| formula | case | theory | remark | O 1s binding energy shift without final-state effects, relative to the O average in the defect-free film [eV] | initial-state contribution to the O 1s binding energy shift, referenced to the same atom with no defect present [eV] |
|---|---|---|---|---|---|
| a-In–Ga–Zn–O with cation ratio In:Ga:Zn = 5:1:6 | O atom (bonded to 2 In and 2 Zn; 3.33 Å from the defect) (the lower in shift of 2 such) at an O vacancy (charge +2; the missing O was bonded to 2 In and 2 Zn; nearest metals In at 2.2 Å, Zn at 2.5 Å, Zn at 2.5 Å, Zn at 2.9 Å and Zn at 3.2 Å) | r2SCAN | not checked against measurements; a learned potential made the glass; includes a lasting rearrangement of the glass; without the cell's charged background, about 0.2 eV higher per unit of positive charge; with the core hole its sign may differ | 0.01 | -0.16 |
| amorphous Ga-Zn oxide (Ga:Zn = 5:1) | O atom (bonded to 3 Ga and 1 Zn; 2.26 Å from the defect) at an O vacancy holding one H (charge -1; as H on metal; the missing O was bonded to 3 Ga; nearest metals Ga at 1.6 Å, Ga at 1.7 Å, Ga at 2.1 Å, Ga at 3.2 Å and Ga at 3.6 Å) | r2SCAN | not checked against measurements; a learned potential made the glass; metals trap two of the electrons; without the cell's charged background, about 0.2 eV higher per unit of positive charge; with the core hole its sign may differ | -0.02 | 0.04 |
| amorphous InGaO_x (In/Ga = 1/5) | O atom (bonded to 1 In and 2 Ga; 3.28 Å from the defect) at an O vacancy (charge 0; the missing O was bonded to 3 Ga; nearest metals Ga at 1.7 Å, Ga at 2.2 Å, Ga at 2.2 Å, Ga at 3.4 Å and Ga at 3.5 Å) | r2SCAN | not checked against measurements; a learned potential made the glass; includes a lasting rearrangement of the glass; with the core hole its sign may differ | 0.08 | -0.20 |
| amorphous GaZnO_x (Ga/Zn = 1/1) | O atom (bonded to 2 Ga and 1 Zn; 3.23 Å from the defect) (the lower in shift of 2 such) at an O vacancy with one H 2.4 Å away (charge -1; as H on metal; the missing O was bonded to 1 Ga and 2 Zn; the metals nearest to the vacant site are Ga at 1.4 Å, Zn at 1.6 Å, Zn at 1.7 Å, Ga at 3.3 Å and Ga at 3.4 Å) | r2SCAN | not checked against measurements; a learned potential made the glass; metals trap two of the electrons; without the cell's charged background, about 0.2 eV higher per unit of positive charge; with the core hole its sign may differ | -0.01 | -0.14 |
| a-In–Ga–Zn–O with cation ratio In:Ga:Zn = 1:3:2 | O atom (bonded to 2 Ga and 1 Zn; 3.60 Å from the defect) at an O vacancy (charge +2; the missing O was bonded to 2 Ga; nearest metals Ga at 1.6 Å, Ga at 2.7 Å, Zn at 2.8 Å, Ga at 3.1 Å and In at 3.5 Å) | r2SCAN | not checked against measurements; a learned potential made the glass; includes a lasting rearrangement of the glass; without the cell's charged background, about 0.2 eV higher per unit of positive charge; with the core hole its sign may differ | 0.28 | 0.29 |
| amorphous GaZnO_x (Ga/Zn = 2/1) | O atom (bonded to 2 Ga and 1 Zn; 3.30 Å from the defect) at interstitial H (charge -1; as a hydroxyl; nearest metals Ga at 2.4 Å, Zn at 2.7 Å, Ga at 2.8 Å, Ga at 3.0 Å and Ga at 3.0 Å) | r2SCAN | not checked against measurements; a learned potential made the glass; metals trap two of the electrons; without the cell's charged background, about 0.2 eV higher per unit of positive charge; with the core hole its sign may differ | -0.16 | 0.01 |
| amorphous In-Ga oxide (In:Ga = 1:2) | O atom (bonded to 1 In and 2 Ga; 3.91 Å from the defect) at an O vacancy (charge +2; the missing O was bonded to 2 In and 1 Ga; nearest metals Ga at 2.0 Å, In at 2.1 Å, In at 2.5 Å, In at 3.0 Å and In at 3.2 Å) | r2SCAN | not checked against measurements; a learned potential made the glass; without the cell's charged background, about 0.2 eV higher per unit of positive charge; with the core hole its sign may differ | -0.07 | -0.02 |
| InGaZnO4 in the amorphous phase | O atom (bonded to 1 In, 1 Ga and 2 Zn; 2.74 Å from the defect) at interstitial H (charge -1; as H on metal; nearest metals Ga at 1.7 Å, Zn at 1.7 Å, Zn at 2.7 Å, Ga at 3.3 Å and Ga at 3.3 Å) | r2SCAN | not checked against measurements; a learned potential made the glass; usually not the lowest form at this charge; includes a lasting rearrangement of the glass; without the cell's charged background, about 0.2 eV higher per unit of positive charge; with the core hole its sign may differ | 0.47 | -0.08 |